## gallium mononitride, vacant gallium site adjacent to interstitial hydrogen, charge -1, spin 1/2, about C1 symmetry, nucleus: Ga with 4 N at 1.93 to 1.95 Å, 1.93 Å from the atom with the most spin
DD-PBE0 on HSE06 geometries results
remark: the isotropic part lacks core polarization
isotropic ⁶⁹Ga hyperfine coupling a: -97.9 MHz
axial ⁶⁹Ga hyperfine coupling b (A∥ = a + 2b): 0.90 MHz